With PET-MAD (a learned potential, grain ang: 16), we obtain for a Σ9(221) grain boundary in Cu with substitutional S at the tight site a segregation energy per defect of -0.254 eV, a boundary energy of 0.656 J/m² and an excess volume of 1.03 Å.
Calculations on the O jump along Si(0)-Si(2+)-O in model B of the SiO2/Si(001) interface (entry 30, Si-Si bond length 2.37 Å, Si-O-Si bond angle 143°) with a net charge of +1 with PET-MAD (a learned potential) yield an energy change in the hop of 5.59 eV and a migration barrier of 5.88 eV.
With r2SCAN (relaxing), we obtain for the Σ7(123) GB of Rh doped interstitially with H at position 1 and S at position 3 and substitutionally with H at the spacious site and P at the tight site a segregation energy per defect of -0.916 eV, an excess volume of 1.41 Å and a specific resistance of 0.8334 fΩ m².
Calculations on Ge hopping along Si⁴⁺-O-Si⁴⁺ in amorphous SiO2, model G (across 29: Si-O-Si 133°) at +8.0% strain with PET-MAD (a learned potential) yield an energy change in the hop of 0.195 eV and a migration barrier of 0.873 eV.